compound, space group, theory, remark, result
tetragonal Al3ZnZr12, P4/mmm, r2SCAN meta-GGA, -, absorption of a small sphere in water (400 to 700 nm) 14 μm²/μm³; absorption of a small sphere in water (700 to 1350 nm) 4.0 μm²/μm³
tetragonal Sn2AgGeAs4, I-42m, r2SCAN+rVV10, -, states at Fermi level with spin-orbit coupling 0.28 per eV per atom
orthorhombic NiTa2As, Amm2, r2SCAN meta-GGA, -, nearest neighbours (Ni–As) 2.27 Å; nearest neighbours (Ta–Ni) 2.58 Å
C36H42Cr, C2, r2SCAN+rVV10 shifted to the HSE06 gap, -, refractive index at 589 nm (along b) 1.78; refractive index at 589 nm (at 11° from a) 1.87; refractive index at 589 nm (at 40° from c) 2.00
Zn3Al2, R-3m, r2SCAN meta-GGA, -, width of hyperbolic range 0.00 eV; mean interband ε2 from 800 to 2500 nm 68
tetragonal AgNi6Cr, P4/mmm, r2SCAN meta-GGA, -, magnetic moment 0.3 μB/atom
orthorhombic TmTl2F5, Immm, r2SCAN meta-GGA, 4f levels left out, energy above hull 41 meV/atom; density 7.04 g/cm³; formation energy with spin-orbit coupling -3.150 eV/atom
Ca2HfZrAs4, P2/m, r2SCAN meta-GGA, -, unscreened plasma energy of free electrons 1.95 eV; least unscreened plasma energy over polarisations 1.70 eV; lowest plasmon 16.72 eV; sunlight absorbed by an opaque piece 58 %; daylight through a 10 nm film 42 %; width of hyperbolic range 0.00 eV
RbMoH2Cl8, P-1, r2SCAN+U+rVV10, -, electron effective mass 2.80 m_e
FrRb3I4, Cmmm, HSE06 hybrid DFT, -, computed band gap 4.8 eV
orthorhombic TaTl5S4Cl2, Amm2, r2SCAN + spin-orbit coupling, -, valence spin splitting 0.00 meV; conduction spin splitting 480 meV; conduction spin splitting coefficient α 1.5 eV Å
monoclinic Sc2BiK3Se6, C2/m, r2SCAN meta-GGA, -, r2SCAN gap without the coupling 2.34 eV